DFT results

1. orthorhombic WMoCSi [Pmm2, #25]: DFT-LDA V/N 12.4 Å³ per atom